crystal, theory, "d(Ru_ads–Al_surf), shortest [Å]", shortest Ru-Ru bond length at the adsorbate/surface interface [Å], "d(C_ads–Ru_surf), shortest [Å]", "d(C_ads–Al_surf), shortest [Å]", "d(O_ads–Ru_surf), shortest [Å]", "d(Cl_ads–Ru_surf), shortest [Å]"
RuCl₂(CO)₂(ads) on RuAl(110) with Al/Ru termination, rev-vdW-DF2, 2.50, 2.70, 2.10, 2.31, 2.29, 2.48